Calculated properties

Crystal & Symmetry & System & Method & Result & measured \\
\hline
Co4 Ge3 Si6 Th7 & P-6, no. 174 & - & r2SCAN meta-GGA & mass density 9.05 g/cm3; formation energy with respect to competing phases 68 meV atom⁻¹; crystal binding energy relative to isolated atoms 5.73 eV/atom; N(E_F) 0.58 per eV per atom & - \\
intermetallic BaSrBi6 & P4/mmm, no. 123 & - & r²SCAN+rVV10 & mass density 9.42 g/cm3; formation energy with respect to competing phases 45 meV atom⁻¹; crystal binding energy relative to isolated atoms 2.95 eV/atom; N(E_F) 0.48 per eV per atom & - \\
TiNbV2O9F & P4/n & - & r²SCAN+U+rVV10 & mass density 3.89 g/cm3; formation energy with respect to competing phases -5 meV atom⁻¹ & - \\
Cu5In2Al3O10 (copper indium aluminum oxide) & C2/m, no. 12 & - & r2SCAN meta-GGA & mass density 5.79 g/cm3; formation energy with respect to competing phases 62 meV atom⁻¹; crystal binding energy relative to isolated atoms 5.01 eV/atom & - \\
Ca1 O9 Si4 & P21/c, no. 14 & - & r2SCAN meta-GGA & mass density 2.50 g/cm3; formation energy with respect to competing phases 66 meV atom⁻¹; crystal binding energy relative to isolated atoms 6.36 eV/atom & - \\
MgWN2 (magnesium tungsten nitride) & P-6m2, no. 187 & - & r2SCAN meta-GGA & mass density 10.02 g/cm3; formation energy with respect to competing phases 42 meV atom⁻¹; crystal binding energy relative to isolated atoms 5.85 eV/atom & - \\
Li2SrGeS4 & I-42m & - & r2SCAN meta-GGA & mass density 2.98 g/cm3; formation energy with respect to competing phases -40 meV atom⁻¹; crystal binding energy relative to isolated atoms 4.02 eV/atom & density = 3.027 g/cm³ (tetragonal, X-ray density) \\
B3 Li1 N1 & P-3m1, no. 164 & - & r2SCAN meta-GGA & mass density 2.25 g/cm3; formation energy with respect to competing phases 264 meV atom⁻¹; crystal binding energy relative to isolated atoms 5.43 eV/atom & - \\
Sn5Se6 (tin selenide) & C2/m, no. 12 & - & r²SCAN+rVV10 & mass density 5.96 g/cm3; formation energy with respect to competing phases 46 meV atom⁻¹; crystal binding energy relative to isolated atoms 3.47 eV/atom; N(E_F) 0.33 per eV per atom & - \\
Hf2Te (hafnium telluride) & C2/m, no. 12 & - & r2SCAN meta-GGA & mass density 10.07 g/cm3; formation energy with respect to competing phases 26 meV atom⁻¹; crystal binding energy relative to isolated atoms 5.55 eV/atom; N(E_F) 0.58 per eV per atom & - \\
intermetallic MgZn3 & P63/mmc, no. 194 & - & r²SCAN+rVV10 & mass density 5.96 g/cm3; formation energy with respect to competing phases 70 meV atom⁻¹; crystal binding energy relative to isolated atoms 1.77 eV/atom; N(E_F) 0.23 per eV per atom & - \\
Cs2Ir5O10 (cesium iridium oxide) & P-1, no. 2 & - & r2SCAN meta-GGA & mass density 7.88 g/cm3; formation energy with respect to competing phases 55 meV atom⁻¹; crystal binding energy relative to isolated atoms 4.83 eV/atom; N(E_F) 0.64 per eV per atom & - \\
A15 Ta3Ge & Pm-3n & - & DFT (PBEsol) & mass density 15.25 g/cm3; formation energy with respect to competing phases 118 meV atom⁻¹; N(E_F) 1.31 per eV per atom & Ta3Ge (Fe3P type, I-4): density = 14.83 g/cm³ (X-ray density, X-ray powder diffraction) \\
LiCa7Mg16F48 (lithium calcium magnesium fluoride) & P2, no. 3 & - & r²SCAN0 & mass density 2.88 g/cm3; formation energy with respect to competing phases 61 meV atom⁻¹ & - \\
Lu3AlN (lutetium aluminum nitride) & Pm-3m, no. 221 & - & r2SCAN meta-GGA & mass density 9.60 g/cm3; formation energy with respect to competing phases -34 meV atom⁻¹; crystal binding energy relative to isolated atoms 5.33 eV/atom; N(E_F) 0.38 per eV per atom & - \\
Sc2Hf5Nb3C10 (scandium hafnium niobium carbide) & P21/m, no. 11 & - & r2SCAN meta-GGA & mass density 9.51 g/cm3; formation energy with respect to competing phases -3 meV atom⁻¹; crystal binding energy relative to isolated atoms 7.68 eV/atom; N(E_F) 0.15 per eV per atom & - \\
Be4 I1 Sb5 & I-4, no. 82 & - & r²SCAN+rVV10 & mass density 5.11 g/cm3; formation energy with respect to competing phases 106 meV atom⁻¹; crystal binding energy relative to isolated atoms 3.09 eV/atom & - \\
cubic dizirconium carbide & - & - & r2SCAN meta-GGA & mass density 6.16 g/cm3; crystal binding energy relative to isolated atoms 7.07 eV/atom; N(E_F) 0.288 per eV per atom & - \\
B6 C6 Cu1 Ti12 & P-1, no. 2 & treated as non-magnetic & r2SCAN meta-GGA & mass density 4.77 g/cm3; crystal binding energy relative to isolated atoms 6.56 eV/atom; N(E_F) 0.282 per eV per atom & - \\
vanadium dioxide(M1) & P21/c, no. 14 & - & r²SCAN+U & mass density 4.64 g/cm3; formation energy with respect to competing phases -9 meV atom⁻¹ & density = 4.65 g/cm³ (monoclinic, X-ray density) \\
MoReIr2 & Pmm2 & - & r2SCAN meta-GGA & mass density 19.10 g/cm3; formation energy with respect to competing phases -27 meV atom⁻¹; crystal binding energy relative to isolated atoms 7.21 eV/atom; N(E_F) 0.45 per eV per atom & - \\
Re2PtC (rhenium platinum carbide) & R-3m, no. 166 & - & r2SCAN meta-GGA & mass density 19.23 g/cm3; formation energy with respect to competing phases 132 meV atom⁻¹; crystal binding energy relative to isolated atoms 7.15 eV/atom; N(E_F) 0.57 per eV per atom & - \\
Ga6Al10B (gallium aluminum boride) & R3m, no. 160 & - & r2SCAN meta-GGA & mass density 4.30 g/cm3; formation energy with respect to competing phases 127 meV atom⁻¹; crystal binding energy relative to isolated atoms 3.36 eV/atom; N(E_F) 0.33 per eV per atom & - \\
selenium dioxide (SeO2) & Ama2, no. 40 & - & r2SCAN meta-GGA & mass density 4.16 g/cm3; formation energy with respect to competing phases 11 meV atom⁻¹; crystal binding energy relative to isolated atoms 3.43 eV/atom & SeO2 (selenolite, tetragonal, P42/mbc): density = 4.161 g/cm³ (299 K, X-ray diffraction) \\